Computed values

Q: What does DFT-PBEsol give for beta-quartz SiO2 ((0001)-plane biaxial strain: -3%, cell clamped out of plane) (remark: doubtful)?
A: The strain-induced change in total energy is 23.12 meV atom⁻¹.

Task: estimate the DFT-PBEsol result for nitratine (NaNO3) (+0.75% equibiaxial strain in (0001)).
Answer: strain-induced change in total energy 0.126 meV atom⁻¹ and average in-plane normal stress (+ tensile, − compressive) 0.473 GPa

Task: estimate the MACE-MPA-0 (machine-learned potential) result for MoWCd2O8 [P2] (uniaxial strain ∥ [001]: +1.2%).
Answer: strain-induced change in total energy 0.738 meV atom⁻¹ and uniaxial stress (+ tensile, − compressive) 1.527 GPa

Q: What does DFT (LDA) give for Pb3S2Se [P-3m1] (+1.6% equibiaxial strain in (0001))?
A: The strain-induced change in total energy is 3.186 meV atom⁻¹ and the average in-plane normal stress (+ tensile, − compressive) is 1.271 GPa.

Task: estimate the MACE-MPA-0+D3(BJ) (machine-learned potential) result for W2S3Te [Imm2] (+2.4% biaxial strain in the (010) plane, other dimensions held).
Answer: strain-induced change in total energy 15.95 meV atom⁻¹ and average in-plane normal stress (+ tensile, − compressive) 5.159 GPa

Task: estimate the Stillinger-Weber (force field) result for HgCd2S2Se [P3m1] (-0.8% equibiaxial strain in (0001)).
Answer: strain-induced change in total energy 1.228 meV atom⁻¹ and average in-plane normal stress (+ tensile, − compressive) -0.978 GPa

Q: What does DFT-r2SCAN give for Sn4PbS5 [I4/mmm] (+0.75% equibiaxial strain in (001))?
A: The strain-induced change in total energy is 1.313 meV atom⁻¹ and the average in-plane normal stress (+ tensile, − compressive) is 1.139 GPa.

Q: What does MACE-MPA-0 (machine-learned potential) give for Cd2InAl3O8 [Cm] (+4.5% biaxial strain in the (001) plane, other dimensions held)?
A: The strain-induced change in total energy is 47.30 meV atom⁻¹ and the average in-plane normal stress (+ tensile, − compressive) is 12.86 GPa.

Q: What does rigid-ion Morse (force field) give for GeSi2O6 [C222] (+3% biaxial strain in the (010) plane, other dimensions held)?
A: The strain-induced change in total energy is 23.31 meV atom⁻¹ and the average in-plane normal stress (+ tensile, − compressive) is 7.922 GPa.

Q: What does DFT-PBEsol give for Bi3Sb [Pm] (uniaxial strain ∥ [001]: +2.25%)?
A: The strain-induced change in total energy is 2.620 meV atom⁻¹ and the uniaxial stress (+ tensile, − compressive) is 1.107 GPa.

Task: estimate the r2SCAN+rVV10 result for AlInZn2O5 [P63/mmc] (+1% equibiaxial strain in (0001)).
Answer: strain-induced change in total energy 2.004 meV atom⁻¹ and average in-plane normal stress (+ tensile, − compressive) 2.839 GPa

Task: estimate the PET-MAD-S 1.6+D3(BJ) (machine-learned potential) result for GeSiO4 [Cmmm] ((100)-plane biaxial strain: +2%, cell clamped out of plane).
Answer: strain-induced change in total energy 15.09 meV atom⁻¹ and average in-plane normal stress (+ tensile, − compressive) 13.55 GPa